DFT results

DFT-LDA run on VNi (P4/mmm), +0.5% [001] uniaxial strain finished: computed bandgap energy = 0.00 eV
SevenNet-0 (machine-learned potential) run on Zr6AuBi2 (P-62m) finished: Hill shear modulus = 13.09 GPa, E_VRH = 37.54 GPa, C11 = 112.7 GPa, C12 = 95.19 GPa, C13 = 83.54 GPa, C33 = 107.3 GPa
TASK run on CH4 (I-43m), at 1 GPa finished: effective mass of electrons = 0.64 m_e
LAK run on CaSc₂CSn (P4/mmm) finished: computed bandgap energy = 0.00 eV
PET-OMat-S (machine-learned potential) run on TaNi (Pm-3m) (remark: without LO-TO splitting) finished: ω_max(Γ) = 143 cm-1
HSE06+D3(BJ) run on VSn₂S₆ (C2/m) finished: formation energy per atom = -0.72 eV per atom
TASK run on salt of tartar (K₂CO₃) (P2₁/m), constrained to the Ag₂CO₃ lattice finished: effective mass of electrons = 2.11 m_e
GLLB-SC run on BaSBr (C2/m) finished: effective mass of electrons = 0.92 m_e
HSE run on KCoBr₃ (P6₃/mmc), FM (remark: doubtful: it includes the strain energy of another functional's geometry) finished: formation energy per atom = -1.39 eV per atom
PET-MAD-S 1.6 (machine-learned potential) run on Na₂AgTlF₆ (R3), under biaxial strain of -1% in the (112̄0) plane finished: strain energy per atom = 0.436 meV per atom, mean in-plane stress σ_∥ (positive = tensile) = -0.495 GPa
r²SCAN run on LaGaAsBi (C222₁), at 1.5 GPa finished: cell volume per atom = 26.1 Å3/atom
r²SCAN run on Hf₄Fe₃Pt (P4/mmm) finished: formation energy per atom = -0.32 eV per atom
SevenNet-0 (machine-learned potential) run on Mg₄HgO₅ (I4/m) finished: lowest optical-branch frequency at the BZ center (negative for an imaginary mode) = 103.7 cm-1
PET-OMat-S (machine-learned potential) run on Zn₄Be₃S₆Se (R3m) finished: cell volume per atom = 18.1 Å3/atom
r²SCAN run on LaCoGe (I4₁md) finished: ρ_calc = 7.172 g/cm³, average nearest-neighbour interatomic distance = 2.582 Å, lattice parameter along the a axis = 4.281 Å, c lattice constant = 13.67 Å, mean bond length between the Ge site and its 3 nearest neighbours = 2.379 Å
HSE06+D3(BJ) run on TaRe₃Se₆Te₂ (P6̄m2) finished: magnetic moment = 0.00 Bohr magnetons per atom